fluorite-type CoSi2 (Fm-3m), Si monovacancy adjacent to As substituting for Si, in the lowest-lying minimum on its diffusion path by GGA-PBEsol (remark: a rival form or path lies close; not checked against measurements) → lowest principal value of the elastic dipole (positive if it expands the crystal) -3.6 eV, middle principal value of the elastic dipole (positive if it expands the crystal) -3.5 eV, highest principal value of the elastic dipole (positive if it expands the crystal) -0.4 eV
MgO (Fm-3m), O monovacancy adjacent to Na substituting for Mg, most stable configuration of each charge state by r2SCAN meta-GGA (remark: not checked against measurements) → lowest principal value of the elastic dipole (positive if it expands the crystal) (charge -1, Fermi level at the valence band top) 6.1 eV, middle principal value of the elastic dipole (positive if it expands the crystal) (charge -1, Fermi level at the valence band top) 8.5 eV, highest principal value of the elastic dipole (positive if it expands the crystal) (charge -1, Fermi level at the valence band top) 8.5 eV
monoclinic HfO2 (P21/c), Re on Hf's site, in its lowest form at each charge by HSE06 hybrid DFT (remark: the supercell may bias an open shell's anisotropy; not checked against measurements) → lowest principal value of the elastic dipole (positive if it expands the crystal) (charge 0) -7.7 eV, middle principal value of the elastic dipole (positive if it expands the crystal) (charge 0) -0.7 eV, highest principal value of the elastic dipole (positive if it expands the crystal) (charge 0) 4.0 eV
α-quartz SiO2 (P3221), interstitial Pt, in the lowest form on its migration path by HSE06 hybrid DFT (remark: a rival form or path lies close; not checked against measurements) → lowest principal value of the elastic dipole (positive if it expands the crystal) (charge 0) 0.2 eV, middle principal value of the elastic dipole (positive if it expands the crystal) (charge 0) 3.1 eV, highest principal value of the elastic dipole (positive if it expands the crystal) (charge 0) 12.4 eV
ZrSiO4 (I41/amd), interstitial Na, in the lowest form on its migration path by HSE06 hybrid DFT (remark: not checked against measurements) → lowest principal value of the elastic dipole (positive if it expands the crystal) (charge +1, Fermi level at the valence band top) 3.5 eV, middle principal value of the elastic dipole (positive if it expands the crystal) (charge +1, Fermi level at the valence band top) 10.7 eV, highest principal value of the elastic dipole (positive if it expands the crystal) (charge +1, Fermi level at the valence band top) 16.8 eV
4H-SiC (P63mc), Co on Si's site, in its lowest form at each charge by HSEsol (remark: the spin is unsure; not checked against measurements) → lowest principal value of the elastic dipole (positive if it expands the crystal) (charge -1, Fermi level at the valence band top) 2.7 eV, middle principal value of the elastic dipole (positive if it expands the crystal) (charge -1, Fermi level at the valence band top) 4.4 eV, highest principal value of the elastic dipole (positive if it expands the crystal) (charge -1, Fermi level at the valence band top) 8.1 eV
wurtzite GaN (P63mc), W on Ga's site, in its lowest form at each charge by HSE06 hybrid DFT (remark: not checked against measurements) → lowest principal value of the elastic dipole (positive if it expands the crystal) (charge +1, Fermi level at the valence band top) 2.4 eV, middle principal value of the elastic dipole (positive if it expands the crystal) (charge +1, Fermi level at the valence band top) 8.5 eV, highest principal value of the elastic dipole (positive if it expands the crystal) (charge +1, Fermi level at the valence band top) 8.5 eV
wurtzite AlN, nitrogen–aluminum divacancy, most stable configuration of each charge state by r2SCAN meta-GGA (remark: not checked against measurements) → lowest principal value of the elastic dipole (positive if it expands the crystal) (charge -1, Fermi level at the valence band top) -2.6 eV, middle principal value of the elastic dipole (positive if it expands the crystal) (charge -1, Fermi level at the valence band top) 10.1 eV, highest principal value of the elastic dipole (positive if it expands the crystal) (charge -1, Fermi level at the valence band top) 10.4 eV
theta-CuAl2 (I4/mcm), Rh substituting for Cu by r2SCAN meta-GGA (remark: not checked against measurements) → lowest principal value of the elastic dipole (positive if it expands the crystal) 2.2 eV, middle principal value of the elastic dipole (positive if it expands the crystal) 2.2 eV, highest principal value of the elastic dipole (positive if it expands the crystal) 2.6 eV
sinoite (Si2N2O), Ti substituting for Si, most stable configuration of each charge state by DD-r2SCAN (remark: the supercell may bias an open shell's anisotropy; not checked against measurements) → lowest principal value of the elastic dipole (positive if it expands the crystal) (charge -1, Fermi level at the valence band top) 6.8 eV, middle principal value of the elastic dipole (positive if it expands the crystal) (charge -1, Fermi level at the valence band top) 13.5 eV, highest principal value of the elastic dipole (positive if it expands the crystal) (charge -1, Fermi level at the valence band top) 18.2 eV
Si-I, As interstitial, most stable configuration of each charge state by r2SCAN meta-GGA → lowest principal value of the elastic dipole (positive if it expands the crystal) (charge 0) 3.6 eV, middle principal value of the elastic dipole (positive if it expands the crystal) (charge 0) 8.0 eV, highest principal value of the elastic dipole (positive if it expands the crystal) (charge 0) 24.0 eV
hcp Ru (P6_3/mmc), Mo–vacancy pair, in the lowest-lying minimum on its diffusion path by GGA-PBEsol (remark: a rival form or path lies close; this method missed its lab check) → lowest principal value of the elastic dipole (positive if it expands the crystal) -6.7 eV, middle principal value of the elastic dipole (positive if it expands the crystal) -5.1 eV, highest principal value of the elastic dipole (positive if it expands the crystal) -3.6 eV
orthorhombic NiSi (Pnma), Cr substituting for Ni by r2SCAN meta-GGA (remark: not checked against measurements) → lowest principal value of the elastic dipole (positive if it expands the crystal) 2.2 eV, middle principal value of the elastic dipole (positive if it expands the crystal) 3.5 eV, highest principal value of the elastic dipole (positive if it expands the crystal) 7.2 eV
C (Fd-3m), interstitial Hf, in the lowest form on its migration path by HSE06 hybrid DFT (remark: a rival form or path lies close; the same calculation in r2SCAN missed its lab check) → lowest principal value of the elastic dipole (positive if it expands the crystal) (charge 0) 31.4 eV, middle principal value of the elastic dipole (positive if it expands the crystal) (charge 0) 87.9 eV, highest principal value of the elastic dipole (positive if it expands the crystal) (charge 0) 110.6 eV
zinc blende GaP (F-43m), Li substituting for Ga, most stable configuration of each charge state by HSE06 hybrid DFT (remark: not checked against measurements) → lowest principal value of the elastic dipole (positive if it expands the crystal) (charge -1, Fermi level at the valence band top) -3.1 eV, middle principal value of the elastic dipole (positive if it expands the crystal) (charge -1, Fermi level at the valence band top) 2.6 eV, highest principal value of the elastic dipole (positive if it expands the crystal) (charge -1, Fermi level at the valence band top) 2.6 eV
bixbyite In2O3 (Ia-3), vacancy of In, in its lowest form at each charge by r2SCAN meta-GGA (remark: the supercell may bias an open shell's anisotropy; not checked against measurements) → lowest principal value of the elastic dipole (positive if it expands the crystal) (charge 0) -3.4 eV, middle principal value of the elastic dipole (positive if it expands the crystal) (charge 0) 3.8 eV, highest principal value of the elastic dipole (positive if it expands the crystal) (charge 0) 6.0 eV
alpha-Al2O3 (R-3c), Y on Al's site, in its lowest form at each charge by HSE06 hybrid DFT (remark: the supercell may bias an open shell's anisotropy; not checked against measurements) → lowest principal value of the elastic dipole (positive if it expands the crystal) (charge +1, Fermi level at the valence band top) 20.6 eV, middle principal value of the elastic dipole (positive if it expands the crystal) (charge +1, Fermi level at the valence band top) 22.0 eV, highest principal value of the elastic dipole (positive if it expands the crystal) (charge +1, Fermi level at the valence band top) 26.1 eV
ZB GaAs, F substituting for As, most stable configuration of each charge state by HSE06 hybrid DFT → lowest principal value of the elastic dipole (positive if it expands the crystal) (charge 0) -12.1 eV, middle principal value of the elastic dipole (positive if it expands the crystal) (charge 0) -6.9 eV, highest principal value of the elastic dipole (positive if it expands the crystal) (charge 0) 1.9 eV
rock-salt TiN (Fm-3m), P on N's site next to a vacancy of N, in the lowest form on its migration path by r2SCAN meta-GGA (remark: a rival form or path lies close; not checked against measurements) → lowest principal value of the elastic dipole (positive if it expands the crystal) 18.7 eV, middle principal value of the elastic dipole (positive if it expands the crystal) 21.0 eV, highest principal value of the elastic dipole (positive if it expands the crystal) 23.1 eV
monoclinic ZrO2, Os substituting for Zr, most stable configuration of each charge state by HSE06 hybrid DFT (remark: the supercell may bias an open shell's anisotropy; not checked against measurements) → lowest principal value of the elastic dipole (positive if it expands the crystal) (charge 0) -9.1 eV, middle principal value of the elastic dipole (positive if it expands the crystal) (charge 0) -1.7 eV, highest principal value of the elastic dipole (positive if it expands the crystal) (charge 0) 2.9 eV
bcc Mo, substitutional S atom by r2SCAN meta-GGA (remark: the same calculation in PBEsol missed its lab check) → lowest principal value of the elastic dipole (positive if it expands the crystal) -5.4 eV, middle principal value of the elastic dipole (positive if it expands the crystal) -5.0 eV, highest principal value of the elastic dipole (positive if it expands the crystal) -5.0 eV
anatase TiO2, H interstitial adjacent to a Ti monovacancy, most stable configuration of each charge state by DD-r2SCAN (remark: not checked against measurements) → lowest principal value of the elastic dipole (positive if it expands the crystal) (charge -3, Fermi level at the valence band top) -1.2 eV, middle principal value of the elastic dipole (positive if it expands the crystal) (charge -3, Fermi level at the valence band top) 11.3 eV, highest principal value of the elastic dipole (positive if it expands the crystal) (charge -3, Fermi level at the valence band top) 12.8 eV
c-BN, H interstitial, most stable configuration of each charge state by HSE06 hybrid DFT (remark: not checked against measurements) → lowest principal value of the elastic dipole (positive if it expands the crystal) (charge +1, Fermi level at the valence band top) 3.4 eV, middle principal value of the elastic dipole (positive if it expands the crystal) (charge +1, Fermi level at the valence band top) 5.6 eV, highest principal value of the elastic dipole (positive if it expands the crystal) (charge +1, Fermi level at the valence band top) 21.2 eV
α-MoSi2 (I4/mmm), S on Mo's site by GGA-PBEsol (remark: not checked against measurements) → lowest principal value of the elastic dipole (positive if it expands the crystal) 7.6 eV, middle principal value of the elastic dipole (positive if it expands the crystal) 7.6 eV, highest principal value of the elastic dipole (positive if it expands the crystal) 11.8 eV
cubic BAs (F-43m), Co substituting for B, most stable configuration of each charge state by DD-r2SCAN (remark: not checked against measurements) → lowest principal value of the elastic dipole (positive if it expands the crystal) (charge 0) 4.2 eV, middle principal value of the elastic dipole (positive if it expands the crystal) (charge 0) 13.1 eV, highest principal value of the elastic dipole (positive if it expands the crystal) (charge 0) 13.1 eV
ordered Hf0.5Zr0.5O2 (Pc), interstitial O adjacent to interstitial O, ordered alloy, lowest-energy configuration for each charge state by r2SCAN meta-GGA (remark: not checked against measurements) → lowest principal value of the elastic dipole (positive if it expands the crystal) (charge +2, Fermi level at the valence band top) 12.6 eV, middle principal value of the elastic dipole (positive if it expands the crystal) (charge +2, Fermi level at the valence band top) 22.6 eV, highest principal value of the elastic dipole (positive if it expands the crystal) (charge +2, Fermi level at the valence band top) 34.7 eV
C54 TiSi2 (Fddd), P substituting for Ti by GGA-PBEsol (remark: not checked against measurements) → lowest principal value of the elastic dipole (positive if it expands the crystal) -4.8 eV, middle principal value of the elastic dipole (positive if it expands the crystal) 7.3 eV, highest principal value of the elastic dipole (positive if it expands the crystal) 8.5 eV
L12 Al3Sc (Pm-3m), Be on Sc's site by RPBE (remark: not checked against measurements) → lowest principal value of the elastic dipole (positive if it expands the crystal) -2.7 eV, middle principal value of the elastic dipole (positive if it expands the crystal) -2.7 eV, highest principal value of the elastic dipole (positive if it expands the crystal) -1.6 eV
wurtzite ZnO, Fe substituting for Zn, most stable configuration of each charge state by HSE06 hybrid DFT (remark: not checked against measurements) → lowest principal value of the elastic dipole (positive if it expands the crystal) (charge +1, Fermi level at the valence band top) 0.9 eV, middle principal value of the elastic dipole (positive if it expands the crystal) (charge +1, Fermi level at the valence band top) 2.2 eV, highest principal value of the elastic dipole (positive if it expands the crystal) (charge +1, Fermi level at the valence band top) 2.2 eV
zinc blende InP, Si substituting for P, most stable configuration of each charge state by DD-r2SCAN → lowest principal value of the elastic dipole (positive if it expands the crystal) (charge 0) -1.4 eV, middle principal value of the elastic dipole (positive if it expands the crystal) (charge 0) 4.0 eV, highest principal value of the elastic dipole (positive if it expands the crystal) (charge 0) 4.0 eV
beta-Ga2O3 (C2/m), O monovacancy adjacent to Li substituting for Ga, most stable configuration of each charge state by HSE06 hybrid DFT (remark: the supercell may bias an open shell's anisotropy; not checked against measurements) → lowest principal value of the elastic dipole (positive if it expands the crystal) (charge +2, Fermi level at the valence band top) 0.6 eV, middle principal value of the elastic dipole (positive if it expands the crystal) (charge +2, Fermi level at the valence band top) 7.7 eV, highest principal value of the elastic dipole (positive if it expands the crystal) (charge +2, Fermi level at the valence band top) 9.3 eV
rutile GeO2, F substituting for O adjacent to As substituting for Ge, most stable configuration of each charge state by r2SCAN meta-GGA (remark: not checked against measurements) → lowest principal value of the elastic dipole (positive if it expands the crystal) (charge 0) 14.5 eV, middle principal value of the elastic dipole (positive if it expands the crystal) (charge 0) 15.6 eV, highest principal value of the elastic dipole (positive if it expands the crystal) (charge 0) 21.8 eV